Simulation summary

Within PBEsol, BiSc₂O (P4/nmm) is found to have a heat of formation of -1.92 eV atom⁻¹. Within PBEsol, ZnBe₃SeTe₃ (Pmm2) is found to have a heat of formation of -0.42 eV atom⁻¹. SnAu₅As₂ (Immm) was studied in PET-MAD-S 1.6 (machine-learned potential), where its heat of formation equals 0.15 eV atom⁻¹. Within PBEsol, Ru₆V₅Si (Cmmm) is found to have a heat of formation of -0.37 eV atom⁻¹.